DFT results

We ran PET-OMat-S (machine-learned potential) on orthorhombic EuZnSiSe4 [Ama2] and found that its lowest ω_opt(Γ) (< 0 if imaginary) is 35.65 cm-1. When tetragonal Fe2Pt3Ni3 [P-4m2] is calculated with EAM (force field) (remark: without LO-TO splitting), the top zone-centre optical mode is 261 cm-1. When cubic Ba2TiSnO6 [Fm-3m] is calculated with GGA-PBE, the compression modulus is 148 GPa. We ran PBE0@PBE on In2GaAlO6 [P-6m2] (+1% biaxial strain in the (0001) plane, other dimensions held) and found that its calculated electronic band gap is 3.71 eV. When hexagonal PbSiC2 [P6_3mc] is calculated with r²SCAN (remark: doubtful: it includes the strain energy of another functional's geometry), the formation energy per atom is 0.75 eV atom⁻¹. We ran PBE+D3(BJ) on trigonal TiSnS3Te [P3m1] ((0001) in-plane biaxial strain of +0.5%) (remark: doubtful) and found that its mean density of states in a window of roughly ±0.2 eV centred on EF is 0.186 states/eV per atom. When orthorhombic VTaO2Se2 [Cmmm] is calculated with LDA, the magnetization M is 0.00 μ_B/atom. When orthorhombic TaNbO5 [Pmm2] ([100]–[010] shear strain: +1.2%) is calculated with HSE06@PBE, the calculated lowest direct band-gap energy E_dir is 4.550 eV. When Ti3Ag [Pm-3m] (+2% biaxial strain in the (001) plane) is calculated with GGA-PBEsol (remark: doubtful: differences from other cells or methods may come from unequal k-meshes, smearings or other settings), the magnetization M is 0.00 μ_B/atom. When trigonal In3GaSe4 [P3m1] is calculated with PBE+D3(BJ), the lattice parameter along the a axis is 3.962 Å, the unit cell dimension c is 16.60 Å, the ρ_calc is 5.372 g/cm^3, the mean nearest-neighbor separation is 2.616 Å, the shortest Ga nearest-neighbour distance is 2.539 Å and the largest Ga–ligand distance in the first coordination shell is 2.627 Å. We ran PET-OMAD-S (machine-learned potential) on GePbCSn [P-4m2] and found that its mean atomic volume is 22.9 Å^3/atom. When trigonal zirconium(IV) sulfide (ZrS2) [P-3m1] is calculated with GGA-PBEsol (remark: doubtful: it includes the strain energy of another functional's geometry), the formation energy per atom is -1.59 eV atom⁻¹. When ZrS2 (P-3m1) is measured, the formation enthalpy is -569 kJ/mol (trigonal).